Simulation summary

1. AuLaO<sub>2</sub> (space group P6<sub>3</sub>/mmc): r2SCAN meta-GGA vibrational free energy F<sub>vib</sub> at T = 50 K 45 meV per atom, vibrational free energy F<sub>vib</sub> at T = 100 K 40 meV per atom, vibrational free energy F<sub>vib</sub> at T = 200 K 21 meV per atom, vibrational free energy F<sub>vib</sub> at T = 298 K -8 meV per atom, vibrational free energy F<sub>vib</sub> at T = 600 K -134 meV per atom, vibrational free energy F<sub>vib</sub> at T = 1000 K -360 meV per atom
2. Zr<sub>3</sub>O<sub>3</sub>N<sub>2</sub> (space group Cmcm): r2SCAN meta-GGA mean static relative permittivity ε<sub>s</sub> 18.6, mean energy ⟨ħω⟩ of the polar phonon modes 87 meV, average phonon energy 47 meV
3. MnV2Se4S2 (space group R3m), at 600 K: r2SCAN+rVV10 cubic anharmonicity of the forces at classical thermal amplitudes as a percentage of the harmonic term 24, percentage contribution of four-phonon processes to the scattering of heat-carrying phonons 9, percentage contribution of tunneling to thermal conductivity 1
4. beta-CaB<sub>4</sub>O<sub>7</sub>: r2SCAN meta-GGA temperature derivative of the energy gap at 300 K -0.85 meV/K, zero-point renormalization of the band gap -919 meV, ΔE<sub>g</sub> at 300 K relative to the static-lattice gap -1067 meV, change in band gap from 0 to 300 K -148 meV, average high-frequency dielectric constant ε<sub>∞</sub> 3.00